DFT results

r²SCAN run on Ca₃AlSb₃ (space group #62) finished: E_f = -1.02 eV atom⁻¹
Boltzmann equation in the hybrid HSE06 run on Ba2CaWO6 (space group I4/m), temperature: 300 finished: mean phonon thermal conductivity at 300 K from Boltzmann transport with the HSE06 hybrid functional = 1.38 W/(m K), lattice thermal conductivity along the least conductive direction at 300 K (BTE, HSE06) = 1.35 W/(m K), lattice thermal conductivity anisotropy ratio κ_max/κ_min at 300 K (BTE, HSE06) = 1.06, HSE06 mean relative line width of the phonon modes at 300 K from the Peierls-Boltzmann equation = 5.48 %, proportion of lattice thermal conductivity due to interband phonon tunnelling at 300 K (Boltzmann transport, HSE06) = 24.22 %
Meep, on r²SCAN run on PrSbTe (space group #129) finished: 365 nm extinction ratio as a wire-grid polarizer = 29.7 dB, pass-axis transmittance of the wire grid at 365 nm = 65 %
r²SCAN run on IrV₃O₉ (space group #15) finished: shear modulus G = 28 GPa, modulus of elasticity in tension = 70 GPa
r²SCAN run on ErCu2Ga2 (space group P4/nmm) finished: spectral width of the hyperbolic region = 0.00 eV, CIELAB chroma C*_ab = 13, perceptual lightness L* = 79, a* (redness/greenness) = 7, b* = 11, lowest principal plasma energy = 6.22 eV
the Boltzmann equation for a metal (on r²SCAN's electron-phonon coupling, with PBEsol's spin-orbit correction) run on Sc₃Bi₂Te (space group #139) finished: electron MFP at 300 K (r²SCAN, incl. SOC correction if any) = 8.0 nm, phonon-limited electrical resistivity at 300 K (r2SCAN, including any spin-orbit correction) = 31.30 μΩ·cm, 300 K resistivity of 8-nm-wide square nanowires from r2SCAN, corrected for spin-orbit interaction where applicable = 44.1 μΩ·cm, electron Drude lifetime τ_D at T = 300 K from r2SCAN, with spin–orbit correction if any = 13.4 fs, maximum-to-minimum directional resistivity ratio from r2SCAN with any spin-orbit coupling correction = 1.17, r2SCAN electron-phonon resistivity at 300 K in the lowest-resistivity direction, including any SOC correction = 28.25 μΩ·cm
r²SCAN run on Ba₂PdSn₃ (space group #69) finished: volume per atom = 33.2 Å³/atom
Eliashberg theory (on r²SCAN's linear response, with PBEsol's spin-orbit correction) run on orthorhombic TaNi₃ finished: γ (r2SCAN, with SOC correction if any) = 6.46 mJ/(mol K²), T_c (anisotropic Eliashberg, r2SCAN, any SOC correction included) = 0.0 K, electron-phonon coupling strength = 0.24, isotropic Eliashberg T_c = 0.0 K, λ × mean-squared phonon energy from r2SCAN (SOC correction included, if any) = 115 meV², Allen-Dynes logarithmic average frequency ω_ln (r2SCAN, any SOC correction included) = 19.2 meV
r²SCAN run on Nb₃Sb₂Te₅ (space group #217), (111) facet (remark: may be polar) finished: surface formation energy = 0.90 J/m2
the Boltzmann equation for a metal (on r²SCAN's electron-phonon coupling, with PBEsol's spin-orbit correction) run on HgCd₂ (space group #139) finished: electron MFP at 300 K (r²SCAN, incl. SOC correction if any) = 7.7 nm, phonon-limited electrical resistivity at 300 K (r2SCAN, including any spin-orbit correction) = 15.59 μΩ·cm, 300 K resistivity of 8-nm-wide square nanowires from r2SCAN, corrected for spin-orbit interaction where applicable = 25.4 μΩ·cm, electron Drude lifetime τ_D at T = 300 K from r2SCAN, with spin–orbit correction if any = 5.5 fs, maximum-to-minimum directional resistivity ratio from r2SCAN with any spin-orbit coupling correction = 1.09, r2SCAN electron-phonon resistivity at 300 K in the lowest-resistivity direction, including any SOC correction = 14.78 μΩ·cm
phonons at Γ and the response to a field (r²SCAN+rVV10) run on CdIn2S4 (space group Fd-3m) finished: relative permittivity ε_r (static, AMSET input) = 12.3, effective polar-mode energy E_po = 37 meV
r²SCAN+U run on monoclinic vanadium trioxide finished: mass per unit volume = 4.91 g/cc, ΔE vs. competing phases = -47 meV/atom [expt.: V2O3 (R-3c): density = 4.87 g/cm³ (293 K)]